Calculated properties

GGA-PBEsol gives TiSO5 [Pnma, #62] (external pressure of 1.5 GPa) a calculated Eg^dir of 2.212 eV.

GGA-PBE predicts that YLuO3 [P3m1] has a ΔEf of -3.58 eV atom⁻¹.

PET-OMat-S (machine-learned potential) predicts that Li3V3NbO8 [C2/m] has a mean atomic volume of 10.7 Å³/atom.

LDA predicts that MnCd2Te3 [Cm, #8] (+3% [010] uniaxial strain, lateral dimensions fixed) has a CBM effective mass of 0.12 m_e.

PBE+U predicts that La4CuAlO8 [C2/m] (+2.4% biaxial strain in the (010) plane, other dimensions held) (remark: doubtful) has a hole conductivity effective mass (directional harmonic mean) of 1.894 m_e.

PBE+D3(BJ) predicts that ordered W0.5Mo0.5SSe [Pm, #6] (under biaxial strain of -1% in the (001) plane) has a longest S bond length in the first coordination shell of 2.401 Å and an εzz (z normal to the (001) plane) of 0.375 %.

PET-OMat-S (machine-learned potential) predicts that Al3NP2 [P3m1, #156] has a C44 of 43.00 GPa, a Voigt-Reuss-Hill Poisson ratio ν_VRH of 0.294, a HV (empirical estimate) of 6.854 GPa, an isotropic aggregate VP of 7.849 km/s, a transverse wave speed cT in a polycrystalline solid of 4.238 km/s and a θD from the mean sound velocity of 545.8 K.

rev-vdW-DF2 gives GaB5N5P [P3m1] a mean atomic volume of 9.3 Å³/atom.